Calculated properties

compound	symmetry	system	theory	remark	result
a shorted capacitor of polar (Pca21) Hf0.5Zr0.5O2 (001) between Ti-ended TiN(111) electrodes	-	8 cation planes thick, ordered alloy, rock-salt TiN strained to fit the film, abrupt single-domain model, polarization counted from cubic fluorite, with Ta in place of the metal of the electrode's first plane at its top interface, polarized toward the top interface	RPBE on r2SCAN+rVV10 geometries	not checked against measurements	out-of-plane electric field in the film (negative if it opposes the polarization) 2.0 MV/cm
amorphous indium-gallium oxide (2:1 In:Ga)	-	O atom (neighbours Ga at 1.87 Å (which has 4 O), Ga at 1.92 Å (5 O), In at 2.10 Å (6 O); 2.48 Å from the defect) at an O vacancy (charge +2; the missing O was bonded to 1 In and 2 Ga; nearest metals Ga at 2.1 Å, In at 2.2 Å, Ga at 2.6 Å, Ga at 2.8 Å and In at 3.6 Å), 1 eV broadening, energy scale calibrated to ZnO's measured peak	r2SCAN with a full core hole	such values missed their lab check; a learned potential made the glass; includes a lasting rearrangement of the glass	onset of the O K-edge absorption (where the cross-section reaches 0.25 Mb) 532.13 eV; centroid of the O K-edge absorption (over 528 to 548 eV) 538.76 eV; peak energy of the O K-edge absorption (1st of 3 peaks) 534.2 eV; peak energy of the O K-edge absorption (2nd of 3 peaks) 538.9 eV; peak energy of the O K-edge absorption (3rd of 3 peaks) 542.0 eV
Ni(Me-amd)2 adsorbed on Al/Ni-terminated NiAl(110) precovered with 1.8 CH3CH(CH2)CH3 per nm²	-	1.64 nm² cell, Me-amd: N,N'-dimethylacetamidinate	rev-vdW-DF2	-	shortest bond from adsorbate Ni to surface Al 2.33 Å; shortest bond from adsorbate Ni to surface Ni 2.35 Å; shortest bond from adsorbate N to surface Al 1.95 Å; longest C-N bond length within the adsorbate 1.48 Å; C-C bond length within the adsorbate 1.51 Å; longest Ni-N bond length within the adsorbate 2.23 Å
surface-fluorinated monoclinic ZrO2(001) bearing 7.5 bridging fluorine atoms per square nanometer	-	Si atom (in C3H9Si; bonded to 3 C, and to O of the surface) of reacted SiMe3Cl (split into C3H9Si (on O) and Cl (on Zr)), coverage 0.93 per nm²	r2SCAN ΔSCF on r2SCAN+rVV10 geometries	its lab check passed, but had no case like this; other products may be lower	core-level Si 2p3/2 binding energy (from the vacuum level of the adsorbate-free surface, calibrated to one measured line) 106.23 eV
amorphous gallium-zinc oxide (2:1 Ga:Zn)	-	O atom (bonded to 3 Ga; 3.95 Å from the defect) at interstitial H (charge +1; as a hydroxyl; nearest metals Ga at 2.2 Å, Ga at 2.4 Å, Ga at 2.6 Å, Ga at 3.1 Å and Zn at 3.3 Å)	HSE06 on r2SCAN geometries	such values missed their lab check; a learned potential made the glass	quadrupole coupling C_Q of ¹⁷O 5.59 MHz
β-gallium sesquioxide	C2/m	calcium-vacancy pair (Ca_{Ga}–Va_{O}), in its lowest form at each charge	DD-r2SCAN	not checked against measurements	lowest principal value of the elastic dipole (positive if it expands the crystal) (charge +1, Fermi level at the valence band top) 5.8 eV; middle principal value of the elastic dipole (positive if it expands the crystal) (charge +1, Fermi level at the valence band top) 11.5 eV; highest principal value of the elastic dipole (positive if it expands the crystal) (charge +1, Fermi level at the valence band top) 15.8 eV
WC (tungsten monocarbide)	P-6m2	vacancy-mediated gallium diffusion, on W's site, paired with a vacancy of W	r2SCAN meta-GGA	not checked against measurements; activation energies built on it missed their lab check	migration barrier (within the (001) plane) 3.21 eV; upper bound on the migration barrier (in all three dimensions) 4.26 eV; top of the highest hop in which the guest moves (above the lowest guest-vacancy pair) 0.78 eV
wurtzite aluminium nitride	P6_3mc	germanium-titanium pair (Ge_{Al}–Ti_{Al}), charge -1, spin 1/2, about Cs symmetry, nucleus: Al with 4 N at 1.88 to 1.90 Å, 3.05 Å from the atom with the most spin, mean of 2 alike	PBEsol on HSE06 geometries	the isotropic part lacks core polarization	isotropic ²⁷Al hyperfine coupling a 13.5 MHz; axial ²⁷Al hyperfine coupling b (A∥ = a + 2b) -0.45 MHz
interstitial O near the interface of SiO2 on the polar faces of 4H-SiC	-	0.6 Å into the amorphous SiO2 from interface 2, the C face, (000-1), of 4H-SiC against SiO2, bonded to 1 C + 2 Si at charge +2, bonded to 2 Si at charge -2	HISS	one site in one model; one charge is only metastable; its depth differs with its charge; the same calculation in HSE06 missed its lab check	transition level above valence band of 4H-SiC (+2/0) -0.01 eV
bare Ir(111)	-	surface Ir atom (bonded to 9 Ir, and to C of the adsorbate; level with the adsorbate-free surface's top heavy atom; one of 4 alike) beside the adsorbed product of the step CCTBA → CO* + C11H10Co2O5* (CCTBA dissociates at its Co-C bond), coverage 0.98 per nm²	r2SCAN ΔSCF on r2SCAN+rVV10 geometries	its lab check passed, but had no case like this; the product may have lower forms	core-level Ir 4f7/2 binding energy (from the Fermi level, calibrated to one measured line) 60.43 eV; core-level Ir 4f7/2 binding-energy shift (relative to the substrate's own line) -0.38 eV; initial-state part of the Ir 4f7/2 shift (relative to the substrate's own line) -0.45 eV; final-state (screening) part of the Ir 4f7/2 shift (relative to the substrate's own line) 0.07 eV
polar orthorhombic (Pca21) HfO2 with Mg on 6.25% of the cation sites and compensating vacancies on 3.12% of the O sites	-	(111) film at +2% biaxial strain, one quasi-random Hf30Mg2O62 cell, lowest unconstrained path found for polarization reversal in 32 formula units	DFT (PBEsol)	not checked against measurements	switching barrier 21.3 meV per formula unit
diamond cubic elemental silicon	-	bismuth-chlorine pair (Bi_{Si}–Cl_{i}), net spin 0 μB at charge +2 and 1 μB at charge +1	r2SCAN meta-GGA	one charge is never the lowest (negative U); the pair isn't bound at some charges; such values missed their lab check	relaxation energy (charge +2, from the geometry of charge +1) 0.19 eV; Huang Rhys factor (charge +2, from the geometry of charge +1) 8.6; effective phonon energy (charge +2, along the +2/+1 configuration coordinate) 22 meV; effective phonon energy (charge +1, along the +2/+1 configuration coordinate) 14 meV; emission width at 0 K (hole capture at charge +1) 0.16 eV
an extra Fe atom in amorphous Al2O3	-	charge +3, mean over cells' lowest sites	r2SCAN meta-GGA	this method missed its lab check; a learned potential made the glass	distance from Fe to its nearest atom 1.87 Å
Be-doped monoclinic HfO2 (P21/c) with Be on 3.12% of cation sites and charge-compensating vacancies on 1.56% of O sites	-	clamped to the polar phase's (111) plane at -2% biaxial strain, in its own lowest orientation, one quasi-random Hf31BeO63 cell	DFT (PBEsol)	not checked against measurements; the monoclinic phase is strongly distorted	energy relative to the polar Pca21 film -18.1 meV per formula unit
a-In–Ga–Zn–O with cation ratio In:Ga:Zn = 5:1:6	-	Zn atom (bonded to 4 O; 3.10 Å from the defect) at an O vacancy holding one H (charge -1; as H on metal; the missing O was bonded to 1 In and 2 Zn; nearest metals Zn at 1.9 Å, Zn at 2.0 Å, In at 2.4 Å, In at 2.7 Å and Zn at 2.8 Å)	HSE06 on r2SCAN geometries	such values missed their lab check; a learned potential made the glass; metals trap two of the electrons, and in HSE06 such forms are almost never as stable as charge +1	quadrupole coupling C_Q of ⁶⁷Zn 32.0 MHz
amorphous In-Ga-Zn oxide (In:Ga:Zn = 3:2:1)	-	Ga atom (neighbours O at 1.98, 2.01, 2.03, 2.07 and 2.32 Å; H at 1.59 Å; nearest metal In at 3.20 Å; 1.59 Å from the defect) at interstitial H (charge -1; as H on metal; nearest metals Ga at 1.6 Å, Ga at 2.9 Å, In at 3.0 Å, Zn at 3.5 Å and Ga at 3.5 Å)	LAK ΔSCF on r2SCAN geometries	not checked against measurements; a learned potential made the glass; usually not the lowest form at this charge; without the cell's charged background, about 0.2 eV higher per unit of positive charge	core-level Ga 2p binding-energy shift (relative to its element's mean in the defect-free film) -0.39 eV
Hf0.5Zr0.5O2 in the antipolar Pbca structure with a cation-site Ce doping level of 12.5%	-	clamped to the polar phase's (001) plane at 0% biaxial strain, in its own lowest orientation, one quasi-random Hf14Zr14Ce4O64 cell	HSE06 on r2SCAN+rVV10 geometries	not checked against measurements	highest filled level relative to the polar Pca21 film's (aligned at the anions) -0.11 eV; lowest empty level relative to the polar Pca21 film's (aligned at the anions) 0.01 eV
α-quartz SiO2(10-10) with 7.6 vicinal silanols per nm²	-	C atom (in C2H6In; bonded to 3 H and In; one of 2 alike) of the adsorbed product of the step O-H* + InMe3 → O-InMe2* + CH4, coverage 0.76 per nm²	PBEsol ΔSCF on r2SCAN+rVV10 geometries	its lab check passed, but had no case like this; the product may have lower forms	core-level C 1s binding energy (from the vacuum level of the adsorbate-free surface, calibrated to one measured line) 289.45 eV
a shorted capacitor of polar (Pca21) ZrO2 (001) between Mo(110) electrodes	-	8 cation planes thick, bcc Mo strained to fit the film, abrupt single-domain model, polarization counted from cubic fluorite, with 1/2 O added for each outermost cation at its top interface, polarized away from the top interface	r2SCAN+rVV10	the same calculation in HSE06 missed its lab check	electron barrier (interface that the polarization points away from) 1.27 eV; electron barrier (interface that the polarization points toward) 1.46 eV; hole barrier (interface that the polarization points away from) 3.13 eV; hole barrier (interface that the polarization points toward) 2.94 eV
cleavage of the Si(OH)-Si backbond by OH⁻ in water at a corner of the H-capped Si10 cage model of Si(111)	-	3 further explicit waters, etchant at 1 mol/L, associative path	r2SCAN-D4/SMD//B3LYP-D4	this method missed its lab check; the change with temperature is unreliable	log10 of the Eyring rate per bond in s⁻¹ (80 °C, 1 mol/L of etchant) 3.3
gaseous MnEt(CO)4	-	name: tetracarbonyl(ethyl)manganese	ωB97M-V//ωB97X-D3(BJ)	-	change in the cation's energy on relaxing from the neutral's geometry -0.47 eV
m-hafnium(IV) oxide	-	lutetium-niobium pair (Lu_{Hf}–Nb_{Hf}), charge 0	r2SCAN meta-GGA	-	Bader charge of Hf (one atom 3.1 Å from the defect's centre) 2.65 e; Bader charge of O (one atom 3.3 Å from the defect's centre) -1.37 e; Bader charge of O (one atom 3.7 Å from the defect's centre) -1.33 e; Bader charge of O (one atom 3.8 Å from the defect's centre) -1.36 e; Bader charge of O (one atom 4.0 Å from the defect's centre) -1.32 e; Bader charge of O (one atom 4.1 Å from the defect's centre) -1.36 e
CO adsorbate on the clean (0001) surface of rhenium	-	coverage 0.95 per nm², intact	vdW-DF2	-	shortest bond from adsorbate C to surface Re 2.20 Å
Pca2₁ Hf0.5Zr0.5O2 with Al on 6.25% and Ta on 6.25% of the cation sites	-	(001) film at -2% biaxial strain, one quasi-random Hf14Zr14Al2Ta2O64 cell, uniform polarization reversal with oxygen crossing the cation planes, through Pbcm	DFT-LDA	the same calculation in r2SCAN+rVV10 missed its lab check; real films switch at far lower fields	intrinsic coercive field from the path's steepest slope (forward) 15.3 MV/cm; intrinsic coercive field from the path's steepest slope (backward) 13.6 MV/cm
4H-carborundum	P6_3mc	beryllium-magnesium pair (Be_{Si}–Mg_{Si}), 4H polytype, charge 0, spin 1, on the hexagonal site of Si and the hexagonal site of Si, about C1 symmetry, nucleus: C with 3 Si at 1.85 to 1.87 Å and 1 Mg at 2.13 Å, with the most spin, mean of 2 alike	PBEsol on HSE06 geometries	may be spin-contaminated	isotropic ¹³C hyperfine coupling a 10.8 MHz; axial ¹³C hyperfine coupling b (A∥ = a + 2b) 14.9 MHz; net spin on the atom (in its Voronoi cell) 0.332 electrons
ZrSe2 monolayer on a polar CuBiP2Se6 monolayer	-	√3×√3 on 1×1 cells, rotated by 30°, the polar layer strained to fit, the polar layer's dipole away from ZrSe2, which lies on its side without the Cu	rev-vdW-DF2	not checked against measurements	valence band offset (ZrSe2's edge minus the polar layer's) 0.305 eV; valence band edge of ZrSe2 relative to the vacuum below the polar layer -5.318 eV; conduction band offset (ZrSe2's edge minus the polar layer's) -0.476 eV; conduction band edge of ZrSe2 relative to the vacuum below the polar layer -4.874 eV
hydroxylated α-Al2O3(0001) surface with 15.3 bridging OH groups per nm²	-	C atom (in C10H24N3W; bonded to 3 H and N; one of 2 alike) of the adsorbed product of the step O-H* + W(NtBu)2(NMe2)2 → O-W(NtBu)2(NMe2)* + HNMe2, coverage 0.73 per nm²	r2SCAN on r2SCAN+rVV10 geometries	the product may have lower forms	Bader charge of C (ground state) 0.40 e; Bader charge of C (with the core hole, counting its charge) -0.75 e; adsorbate's gain of Bader electrons with the core hole (which overstates the charge transfer) 0.12; range of the initial-state C 1s shifts over the like atoms (highest less lowest) 0.10 eV
unmodified rhodium (111)	-	ordered monolayer of the alkyne C20H38 (R-C≡CH → RCC* + ½ H2, R = octadecyl), 4.6 molecules per nm², 2 per cell	optB88-vdW on rev-vdW-DF2 geometries	this kind of calculation missed its lab check; such changes were mostly too negative; noisy by about 0.05 eV	change in work function on coating -1.41 eV
Al2SbAs	P-4m2	beryllium at the aluminum position (Be_{Al}), an ordered alloy, with the pure elements as reservoirs	rev-vdW-DF2 with HSE06 band edges	not checked against measurements	formation energy with Fermi level in mid gap 0.70 eV; most stable charge with Fermi level in mid gap -1 e
Ru(0001) (clean)	-	band of the C-C stretch of CH bonded to two C and Ru (the highest in wavenumber of 5 such; 2 modes per cell) at the reacting site after the step RuCp2 → Ru(C5H5)* + C5H5*, 1.0 nm² cell	r2SCAN+rVV10	such values missed their lab check in r2SCAN+rVV10; the product may have lower forms	harmonic wavenumber (intensity-weighted mean) 1370 cm-1; harmonic wavenumber with D in place of H 1338 cm-1
Ni(111) (clean surface)	-	N atom (in C6H18N3Ti; bonded to 2 C and Ti; one of 2 alike) of the adsorbed product of the step Ti(NMe2)4 → Ti(NMe2)3* + NMe2*, coverage 1.20 per nm²	PBEsol ΔSCF on r2SCAN+rVV10 geometries	its lab check passed, but had no case like this; the product may have lower forms; the hole is probably overscreened in this small cell	core-level N 1s binding energy (from the Fermi level, calibrated to one measured line) 397.96 eV
amorphous In-Zn oxide (In:Zn = 1:2)	-	O atom (bonded to 2 In and 2 Zn; 3.09 Å from the defect) at an O vacancy (charge +2; the missing O was bonded to 4 Zn; nearest metals Zn at 2.0 Å, Zn at 2.1 Å, Zn at 2.3 Å, Zn at 2.5 Å and Zn at 3.5 Å)	LAK on r2SCAN geometries	such values missed their lab check; a learned potential made the glass; includes a lasting rearrangement of the glass	quadrupole coupling C_Q of ¹⁷O -2.35 MHz